We ran DFT-PBEsol on a germanium substitutional in fcc Ir in Fm-3m, #225 (remark: this method missed its lab check) and found that its relaxation volume is 0.3 Å³, its slope of the formation energy with tensile biaxial strain in the (111) plane is -12 meV/% and its slope of the formation energy with tensile strain under uniaxial stress along [100] is -4 meV/%.